First-principles data

## tetragonal CoRuSiV (space group P4/nmm, No. 129)
r2SCAN results
magnetic moment per atom: 0.50 Bohr magnetons per atom

## tetragonal ordered BeSe0.5S0.5 (space group I-42d, No. 122)
r2SCAN results
magnetic moment per atom: 0.00 Bohr magnetons per atom